Calculations on the etch step (*O)4Si + H2O(g) → (*O)3Si(OH) + *OH (H2O breaking the Si-O back bond) on bare α-quartz SiO2(0001), closed by siloxane bridges (1.44 nm² cell) with rev-vdW-DF2//r2SCAN+rVV10 (remark: not checked against measurements) yield a binding energy of the reactant to the surface (negative if bound) of -0.17 eV, an energy of reaction (infinitely separated reactants to product) of 1.71 eV and a reaction energy from separated reactants to product at the most favorable site found of 1.55 eV.
With r2SCAN meta-GGA, we obtain for C-site F (F<sub>C</sub>) in β-SiC (in its lowest form at each charge) (remark: not checked against measurements) an Ω<sub>rel</sub> for q = +1 with E<sub>F</sub> at the valence-band maximum of 4.7 Å³, a defect relaxation volume in charge state +1 at E<sub>F</sub> = E<sub>CBM</sub> of 4.3 Å³, a biaxial strain coefficient of the defect formation energy ((001) plane, tensile positive), lowest value over all orientations, charge state +1, Fermi energy at the valence-band edge of -176 meV/%, a maximum dE_f/dε over defect orientations for biaxial tensile strain in the (001) plane, q = +1, E<sub>F</sub> at the VBM of 81 meV/%, a lowest slope of formation energy vs. tensile strain among defect orientations, uniaxial stress along [110], charge +1, Fermi level at the valence band maximum of -93 meV/% and a strain coefficient of the formation energy (tension positive) for uniaxial loading along [110] with free lateral relaxation, most positive over orientations, charge +1, Fermi level at E<sub>V</sub> of 91 meV/%.
With ωB97M-V//ωB97X-D3(BJ), we obtain for the gas-phase dissociative ionization e⁻ + SnCl3(SMe) → SnCl3⁺ + SMe + 2 e⁻ (remark: not checked against measurements) a thermochemical threshold E<sub>th</sub>(0 K) of 11.41 eV.
With PBEsol ΔSCF on HSE06 geometries, we obtain for a Si atom (bonded to 1 H at 1.65 Å, 3 Si at 2.33 to 2.34 Å and 1 Ge at 2.56 Å; bonded to the added H; 8.5 Å into the Si0.75Ge0.25 from the interface) at interstitial H (charge -1; 8.5 Å into the Si0.75Ge0.25 from the interface) in a stack of SiO<sub>2</sub>/Si<sub>0.75</sub>Ge<sub>0.25</sub>(110) system with the in-plane lattice parameter fixed to that of Si (remark: atoms' shifts narrowly missed their lab check; one small model of the interface; the frozen core made Si's shifts 12% too large in test molecules) a Si 2p core-level shift relative to the same atom in the defect-free structure of -0.42 eV, a Si 2p ΔBE, initial-state part (with defect minus without, same atom) of -0.45 eV and a Si 2p chemical shift due to final-state effects, relative to the same atom in the defect-free system of 0.03 eV.
With RPBE + dilute-defect thermodynamics, we obtain for a Ru vacancy (V<sub>Ru</sub>) in RuSi (Pm-3m) (remark: the same calculation in r2SCAN missed its lab check on diffusion in compounds) an Arrhenius formation energy at 300 °C at exact stoichiometry of 0.66 eV, an effective formation energy at 300 °C with 0.2 at.% excess Ru of 1.32 eV and an effective formation energy at 300 °C with 0.2 at.% excess Si of 0.00 eV.
Calculations on the gas-phase dissociative ionization e⁻ + IrOI → IrI + O⁺ + 2 e⁻ with r2SCAN-D4//ωB97X-D3(BJ) (remark: not checked against measurements; a ground state's spin is unsure) yield a thermochemical threshold E<sub>th</sub>(0 K) of 18.96 eV.
With RPBE//rev-vdW-DF2, we obtain for the decomposition of adsorbed SiOC(CH<sub>3</sub>)(CHC(CH<sub>3</sub>)(O)) to adsorbed acetylacetonate and adsorbed atomic silicon on the (111) surface of molybdenum (acac: acetylacetonate) (remark: not checked against measurements) a surface reaction energy ΔE, each adsorbate in its own cell of -0.72 eV.
Calculations on gaseous SeCl2 (name: selenium dichloride) with binary-encounter-Bethe (BEB) theory on Hartree-Fock orbitals with an ωB97M-V threshold (remark: not checked against measurements) yield a total electron-impact ionization cross section at 70 eV of 10.0 Å², a total electron-impact ionization cross section at 100 eV of 9.53 Å², a total electron-impact ionization cross section at 200 eV of 7.26 Å², a total electron-impact ionization cross section at 500 eV of 4.11 Å² and a total electron-impact ionization cross section at 1000 eV of 2.45 Å².